Simulation summary

According to PBE, SnPb2Se4 in Ama2 (at the lattice parameters of Pb2SnS4) has a theoretical electronic band gap of 0.94 eV.